Calculated properties

| crystal | symmetry | case | theory | result |
|---|---|---|---|---|
| quartz (SiO₂) | P3₂21 | point defect N(O), 16.7% N doping | DFT (PBEsol) | unit-cell parameter a 4.957 Å; c lattice constant 5.468 Å; avg. dopant–NN distance (2 neighbors) 1.704 Å; relative change in mean atomic volume 2.349 % |
| La4BiSb | I4mm | As substituting for Sb, 1 in 5 | DFT (PBE) | unit-cell parameter a 4.667 Å; c lattice constant 18.34 Å; avg. dopant–NN distance (9 neighbors) 3.297 Å; relative change in mean atomic volume -1.200 % |